| Crystal | Symmetry | System | Theory | Result |
|---|---|---|---|---|
| SnSi2Ge3 | #156 | -2% uniaxial strain along [0001] | GFN1-xTB (tight binding) | volume 24.4 Å³ per atom |
| ordered Sn0.6Ge0.3Si0.1 | #160 | - | rSCAN | density of states within about 0.2 eV of the Fermi level 0.118 states/eV per atom |